DFT results

When ZrPd12Au6 (R-3) is calculated with r2SCAN, the V_zz at the Zr nucleus is -1.32 ×10²¹ V/m², the quadrupole asymmetry parameter for zirconium is 0.00, the unsigned quadrupole coupling constant (QCC) of Zr is 5.60 MHz and the highest-frequency Zr NQR line is 1.68 MHz. When Gd2WO6 (P2/c) is calculated with r2SCAN, the V_zz at the W nucleus is -27.3 ×10²¹ V/m² and the quadrupole asymmetry parameter for tungsten is 0.37. We ran r2SCAN+rVV10 on LiTl2AuTe2 (Ibam) and found that its V_zz at the Te nucleus is 21.8 ×10²¹ V/m² and its quadrupole asymmetry parameter for tellurium is 0.99. We ran r2SCAN on LaAg2Ga (Amm2) and found that its V_zz at the Ga nucleus is -2.90 ×10²¹ V/m², its quadrupole asymmetry parameter for gallium is 0.34, its unsigned quadrupole coupling constant (QCC) of Ga is 12.0 MHz and its highest-frequency Ga NQR line is 6.11 MHz. When Cu2CdSiTe2S2 (Fmm2) is calculated with r2SCAN, the V_zz at the Si nucleus is -0.092 ×10²¹ V/m², the quadrupole asymmetry parameter for silicon is 0.33, the V_zz at the Te nucleus is 36.9 ×10²¹ V/m², the quadrupole asymmetry parameter for tellurium is 0.79, the V_zz at the S nucleus is 10.1 ×10²¹ V/m² and the quadrupole asymmetry parameter for sulfur is 0.32. We ran r2SCAN on TlRa2SbO6 (Fm-3m) and found that its V_zz at the Tl nucleus is 0.00 ×10²¹ V/m², its V_zz at the Ra nucleus is 0.00 ×10²¹ V/m², its V_zz at the Sb nucleus is 0.00 ×10²¹ V/m², its V_zz at the O nucleus is 13.0 ×10²¹ V/m², its quadrupole asymmetry parameter for oxygen is 0.00 and its unsigned quadrupole coupling constant (QCC) of O is 8.05 MHz. When AcHF4 (Cmcm) is calculated with r2SCAN, the V_zz at the Ac nucleus is 17.8 ×10²¹ V/m², the quadrupole asymmetry parameter for actinium is 0.74, the V_zz at the H nucleus is 1.45 ×10²¹ V/m², the quadrupole asymmetry parameter for hydrogen is 0.04, the unsigned quadrupole coupling constant (QCC) of H is 0.100 MHz and the highest-frequency H NQR line is 0.076 MHz. We ran r2SCAN+rVV10 on Cs4PbU3S12 (Im-3m) and found that its V_zz at the Cs nucleus is 2.48 ×10²¹ V/m², its quadrupole asymmetry parameter for cesium is 0.00, its unsigned quadrupole coupling constant (QCC) of Cs is 0.206 MHz, its highest-frequency Cs NQR line is 0.044 MHz and its V_zz at the Pb nucleus is 0.00 ×10²¹ V/m². We ran r2SCAN on thorium diarsenide (Pnma) and found that its V_zz at the Th nucleus is -3.19 ×10²¹ V/m², its quadrupole asymmetry parameter for thorium is 0.01, its unsigned quadrupole coupling constant (QCC) of Th is 240 MHz and its highest-frequency Th NQR line is 71.9 MHz. When LiCeZrN3 (P2_1/m) is calculated with r2SCAN, the V_zz at the Zr nucleus is 8.12 ×10²¹ V/m², the quadrupole asymmetry parameter for zirconium is 0.15, the unsigned quadrupole coupling constant (QCC) of Zr is 34.6 MHz and the highest-frequency Zr NQR line is 10.3 MHz. We ran r2SCAN on Rb3AcSb2O6 (P-3m1) and found that its V_zz at the O nucleus is 7.09 ×10²¹ V/m², its quadrupole asymmetry parameter for oxygen is 0.16, its unsigned quadrupole coupling constant (QCC) of O is 4.39 MHz and its highest-frequency O NQR line is 1.31 MHz. When C14H14FeO7 (P2_1) is calculated with r2SCAN+rVV10, the V_zz at the Fe nucleus is -7.44 ×10²¹ V/m² and the quadrupole asymmetry parameter for iron is 0.61.